When a (1 1 0)-oriented surface of tetragonal ordered BeGe0.5Si0.5N2 [I-4] (BeSiN2-terminated, with BeGeN2 beneath, from the bulk band edges) is calculated with HSE06, the EA is 2.75 eV.
We ran r²SCAN on a (1 0 0)-oriented surface of orthorhombic Sr2WO5 [Pnma] (terminated by 2 O, with Sr (out of SrW), O, W (out of SrW) and O beneath, from the bulk band edges) and found that its EA is 2.34 eV.